Computed values

Q: What does PBE0-D3(BJ)/SMD//B3LYP-D4 with no outer waters and a literature proton hydration energy give for the aqueous acid–base equilibrium [Si(C4H5O6)(OH)3] ⇌ H⁺ + [Si(C4H4O6)(OH)3]⁻ (ligand, in any protonation state: L-tartrate) (remark: the same calculation in ωB97M-V/SMD missed its lab check; the method's mean absolute error on like measurements is 4.1 log units)?
A: The pKa at 25 °C is 1.8.

Q: What does ωB97M-V/SMD//B3LYP-D4 with no outer waters and a literature proton hydration energy give for the reaction [W(OH)3(H2O)3]⁺(aq) ⇌ [W(OH)4(H2O)2](aq) + H⁺(aq) (remark: this method missed its lab check; the method's mean absolute error on like measurements is 4.1 log units)?
A: The pKa at 25 °C is 1.8 and the standard Gibbs energy of reaction at 25 °C is 10.4 kJ/mol.

Task: estimate the DLPNO-CCSD(T)/CBS//B3LYP-D4 plus ωB97M-V/SMD solvation with no outer waters and a literature proton hydration energy result for the acid dissociation [ZrF(OH)(H2O)6]²⁺ ⇌ [ZrF(OH)2(H2O)4]⁺ + H2O + H⁺ in water (remark: the same calculation in ωB97M-V/SMD missed its lab check; the method's mean absolute error on like measurements is 4.4 log units).
Answer: pKa at 25 °C -1.8

Task: estimate the ωB97M-V/SMD//B3LYP-D4 with 12 explicit outer waters result for the aqueous acid–base equilibrium [CdF2(H2O)4] ⇌ H⁺ + [CdF2(OH)(H2O)3]⁻ (remark: this method missed its lab check; the method's mean absolute error on like measurements is 1.6 log units).
Answer: pKa at 25 °C 7.6 and standard Gibbs energy of reaction at 25 °C 43.4 kJ/mol